Simulation summary

tetragonal Pd₄MnSr₂As₃ (P4̄m2) by r²SCAN => dNN(Pd–As) 2.50 Å, dNN(Mn–Pd) 2.57 Å, dNN(Sr–As) 3.29 Å
orthorhombic Ga₃CuY₂ (Fmmm) by r²SCAN => dNN(Cu–Ga) 2.43 Å, dNN(Y–Ga) 3.07 Å
NiPtCuZn (F-43m) by r²SCAN => dNN(Ni–Cu) 2.54 Å, dNN(Ni–Zn) 2.54 Å, dNN(Pt–Cu) 2.54 Å
triclinic C₁₀H₁₁FeN₄O₃S (P1̄) by r²SCAN+rVV10 => dNN(N–H) 1.03 Å, dNN(C–H) 1.08 Å, dNN(O–N) 1.17 Å, dNN(C–O) 1.23 Å, dNN(C–N) 1.35 Å, dNN(Fe–N) 1.67 Å
HfNi5 (F-43m) by r²SCAN => nearest-neighbour spacing d(Ni–Ni) 2.31 Å, dNN(Hf–Ni) 2.75 Å
Ta2NbMo (P4/mmm) by r²SCAN => dNN(Ta–Mo) 2.82 Å, dNN(Ta–Nb) 2.82 Å
tetragonal InIr₈ (I4/mmm) by r²SCAN => nearest-neighbour spacing d(Ir–Ir) 2.63 Å, dNN(Ir–In) 2.77 Å
monoclinic Cm(NO₃)(OH)₂ (P2₁) by r²SCAN+rVV10 => dNN(H–O) 0.97 Å, dNN(N–O) 1.22 Å, shortest Cm–O bond length 2.40 Å
orthorhombic PbZn₅Nd₂ (Cmcm) by r²SCAN => nearest-neighbour spacing d(Zn–Zn) 2.52 Å, dNN(Zn–Pb) 2.71 Å, dNN(Nd–Zn) 3.09 Å
rhombohedral InY₂N (R3̄m) by r²SCAN => dNN(Y–N) 2.44 Å, dNN(Y–In) 3.29 Å
triclinic Sn₂MnCsCl₈ (P1̄) by r²SCAN+U+rVV10 => dNN(Mn–Cl) 2.28 Å, dNN(Sn–Cl) 2.56 Å, dNN(Cs–Cl) 3.46 Å
monoclinic HgAt₃ (C2) by r²SCAN+rVV10 => dNN(Hg–At) 2.90 Å, nearest-neighbour spacing d(At–At) 3.10 Å
orthorhombic In₄Ag₄Sr₃ (Immm) by r²SCAN => dNN(Ag–In) 2.76 Å, dNN(Sr–Ag) 3.43 Å
rhombohedral Mo₂V₃ (R3̄m) by r²SCAN => dNN(V–Mo) 2.59 Å
SrRhPd2Ga4 (R-3m) by r²SCAN => dNN(Pd–Ga) 2.59 Å, dNN(Rh–Ga) 2.61 Å, dNN(Sr–Ga) 3.23 Å
monoclinic YCa₂NaCl₈ (P2/m) by r²SCAN+rVV10 => dNN(Y–Cl) 2.63 Å, dNN(Ca–Cl) 2.67 Å, dNN(Na–Cl) 2.70 Å
cubic LiFr₂SbCl₆ (Fm3̄m) by r²SCAN+rVV10 => dNN(Li–Cl) 2.59 Å, dNN(Sb–Cl) 2.65 Å, dNN(Fr–Cl) 3.71 Å
C49 HfSi2 (Cmcm) by r²SCAN => nearest-neighbour spacing d(Si–Si) 2.39 Å, dNN(Hf–Si) 2.69 Å
Ba2AgGa3Al4 (P-4m2) by r²SCAN => dNN(Ag–Al) 2.66 Å, dNN(Ga–Al) 2.66 Å, dNN(Ba–Ga) 3.45 Å
Rb5GaBr6 (C2/m) by r²SCAN+rVV10 => dNN(Ga–Br) 3.23 Å, dNN(Rb–Br) 3.37 Å
orthorhombic FeEuKO₃ (Cmcm) by r²SCAN+U => dNN(Fe–O) 1.87 Å, dNN(Eu–O) 2.39 Å, dNN(K–O) 2.92 Å
tetragonal Ag₅LuF₈ (I4̄) by r²SCAN => dNN(Lu–F) 2.21 Å, dNN(Ag–F) 2.36 Å
rhombohedral Lu₂PbBr₂ (R3̄m) by r²SCAN+rVV10 => dNN(Lu–Br) 2.93 Å, dNN(Pb–Lu) 2.96 Å
orthorhombic CuMg₆Si (Amm2) by r²SCAN => dNN(Mg–Cu) 2.74 Å, dNN(Mg–Si) 2.75 Å
orthorhombic UYbPo₄ (Imm2) by r²SCAN+rVV10 => nearest-neighbour spacing d(Po–Po) 3.12 Å, dNN(Yb–Po) 3.13 Å, dNN(U–Po) 3.16 Å
monoclinic TiGaF₅ (C2/c) by r²SCAN+U => dNN(Ti–F) 1.83 Å, dNN(Ga–F) 2.25 Å
rhombohedral Si₂O₃Cl₂ (R3̄) by r²SCAN+rVV10 => dNN(Si–O) 1.61 Å, dNN(Si–Cl) 2.01 Å
hexagonal PdZr₃Sc₃Te₂ (P6̄2m) by r²SCAN => dNN(Zr–Pd) 2.70 Å, dNN(Zr–Te) 3.01 Å, dNN(Sc–Te) 3.04 Å
monoclinic In₂K₃RbBr₆ (C2/m) by r²SCAN+rVV10 => dNN(K–Br) 3.23 Å, dNN(In–Br) 3.29 Å, dNN(Rb–Br) 3.37 Å
tetragonal BiPd₉Mg₂ (P4/mmm) by r²SCAN => dNN(Mg–Pd) 2.76 Å, nearest-neighbour spacing d(Pd–Pd) 2.78 Å, dNN(Pd–Bi) 2.82 Å
triclinic KAg₂C₂O₆ (P1̄) by r²SCAN => dNN(C–O) 1.27 Å, dNN(Ag–O) 2.14 Å, dNN(K–O) 2.65 Å
RbSrI2Cl (P4/mmm) by r²SCAN+rVV10 => dNN(Sr–Cl) 2.77 Å, dNN(Sr–I) 3.20 Å, dNN(Rb–I) 4.23 Å